First-principles data

When hexagonal Ga₂Y (P6/mmm) (+3.6% biaxial strain in (0001), no Poisson relaxation) is calculated with PET-OMAD-S (machine-learned potential), the energy relative to the unstrained cell is 31.84 meV/atom and the mean in-plane stress, positive in tension is 6.415 GPa.

When Be2C (Fm-3m) (+1.6% uniaxial strain along [111]) is calculated with PET-OMAD-S+D3(BJ) (machine-learned potential), the energy relative to the unstrained cell is 2.305 meV/atom and the uniaxial stress, positive in tension is 6.935 GPa.

We ran PET-OMat-S (machine-learned potential) on nickeline (AsNi) (under biaxial strain of +1% in the (11-20) plane) and found that its energy relative to the unstrained cell is 1.454 meV/atom and its mean in-plane stress, positive in tension is 1.573 GPa.

We ran MACE-MPA-0+D3(BJ) (machine-learned potential) on antifluorite Na2S (Fm-3m) (+1% biaxial strain in the (001) plane) and found that its energy relative to the unstrained cell is 0.981 meV/atom and its mean in-plane stress, positive in tension is 0.691 GPa.

We ran PET-MAD-S 1.6 (machine-learned potential) on cubic InP (F-43m) (under biaxial strain of +0.75% in the (001) plane) and found that its energy relative to the unstrained cell is 0.695 meV/atom and its mean in-plane stress, positive in tension is 0.580 GPa.

We ran WC on Si2GeSn (P-4m2) (+2% biaxial strain in the (001) plane, other dimensions held) and found that its energy relative to the unstrained cell is 9.278 meV/atom and its mean in-plane stress, positive in tension is 2.858 GPa.

We ran PET-OMAD-S (machine-learned potential) on trigonal AlGa₂N₃ (P3m1) (+2% biaxial strain in (0001), no Poisson relaxation) and found that its energy relative to the unstrained cell is 12.41 meV/atom and its mean in-plane stress, positive in tension is 8.583 GPa.

We ran PET-OMAD-S (machine-learned potential) on 2H-SiC (P63mc) (+1.5% biaxial strain in the (10-10) plane) and found that its energy relative to the unstrained cell is 7.478 meV/atom and its mean in-plane stress, positive in tension is 7.558 GPa.

When delafossite CuAlO2 (R-3m) (+0.5% biaxial strain in the (0001) plane) is calculated with PET-OMAD-S (machine-learned potential), the energy relative to the unstrained cell is 0.511 meV/atom and the mean in-plane stress, positive in tension is 1.654 GPa.

We ran PET-OMat-S (machine-learned potential) on hexagonal Cl₃La (P6₃/m) (under biaxial strain of -3% in the (0001) plane) and found that its energy relative to the unstrained cell is 6.762 meV/atom and its mean in-plane stress, positive in tension is -1.337 GPa.

When stishovite (SiO2) (P42/mnm) (-1% uniaxial strain along [100]) is calculated with BKS (force field), the energy relative to the unstrained cell is 1.239 meV/atom and the uniaxial stress, positive in tension is -5.218 GPa.

When antifluorite Li₂Se (Fm-3m) (under biaxial strain of -2% in the (111) plane) is calculated with MS2, the energy relative to the unstrained cell is 3.989 meV/atom and the mean in-plane stress, positive in tension is -1.923 GPa.